Simulation summary

Compound  Case  Method  Result
cubic diamond (C)  vanadium substitutional, defect charge -1, spin quantum number 1, point symmetry close to -43m (T$_{d}$)  PBEsol on HSE06 geometries  summed spin population Σρ(C) 0.47 electrons; summed spin population Σρ(V) 1.53 electrons
4H-SiC  hydrogen interstitial defect neighboring vanadium incorporated on the silicon sublattice, 4H structure, spin-1 center with net charge -2, k site of the Si sublattice, roughly Cs symmetry  DD-PBE0 on HSE06 geometries  summed spin population Σρ(C) 0.04 electrons; summed spin population Σρ(H) 0.06 electrons; summed spin population Σρ(Si) 0.12 electrons; summed spin population Σρ(V) 1.77 electrons